Formula & Symmetry & Functional & Volume [Å³/atom] \\
\hline
monoclinic Ag2 Li4 Mg2 Na3 Sr1 Te8 & No. 6 & DFT (r2SCAN) & 28.9 \\